Calculated properties

| formula | system | theory | remark | result |
|---|---|---|---|---|
| pristine NiSi(010) in the Pnma setting, where b is the smallest lattice parameter | reaction MoO2Cl2 → MoOCl2* + O* at a full inhibitor layer of (dimethylamino)trimethylsilane (bound by SiMe3(NMe2) → SiC5H14N* + ½ H2; 0.9 per nm²), 1.13 nm² cell | rev-vdW-DF2//r2SCAN+rVV10 | not checked against measurements; from a constrained structure, not a true saddle; the slab has a lower form | transition-state level, with the zero of energy at the separated reactants -2.35 eV; ΔETS = ETS(with inhibitor) − ETS(without inhibitor), best site on each surface -0.71 eV |
| OH-terminated amorphous HfO2 (6.7 OH nm⁻²) | reaction [C3H3N2]H* + Hf(NMe2)4 → [C3H3N2]Hf(NMe2)3* + HNMe2 (Hf(NMe2)4 = tetrakis(dimethylamido)hafnium) at a full inhibitor layer of imidazole (bound by imidazole + OH* → C3H3N2* + H2O; 3.3 per nm²), less one molecule per cell,, 1.19 nm² cell | optB88-vdW//r2SCAN+rVV10 | not checked against measurements; an unconfirmed saddle; one patch of a glass that a learned potential made; other bonds change too | transition-state level, with the zero of energy at the separated reactants -1.36 eV; energy barrier with respect to the adsorbed state 0.17 eV |
| Si(100)-(2×1), with one H on each dimer atom, carrying the product of Mo(cht)(CO)3 → Mo(cht)(CO)2* + CO | reaction Mo(cht)(CO)2* + H2 → MoH(CO)2(cht·H)* (and then MoC9H10O2 leaves to the gas), 1.18 nm² cell | ωB97M-V//r2SCAN+rVV10 | not checked against measurements | transition-state level, with the zero of energy at the separated reactants 1.30 eV; reaction energy with the products still adsorbed, referenced to the separated reactants 0.36 eV; overall reaction energy, separated reactants to separated products 0.99 eV; energy cost of desorbing the volatile by-product 0.63 eV |
| model Ru native oxide: disordered RuO2 overlayer on Ru(0001), 3.8 OH per nm² | reaction [C4H9S]* + Hf(NMe2)4 → NMe2* + [C4H9S]Hf(NMe2)3 (Hf(NMe2)4 = tetrakis(dimethylamido)hafnium) at a full inhibitor layer of butanethiol (bound by BuSH + OH* → C4H9S* + H2O; 3.8 per nm²), 1.57 nm² cell | r2SCAN+rVV10 | not checked against measurements; from a constrained structure, not a true saddle; its electronic state is in doubt; one patch of a glass that a learned potential made | transition-state level, with the zero of energy at the separated reactants 0.57 eV; energy barrier with respect to the adsorbed state 1.72 eV |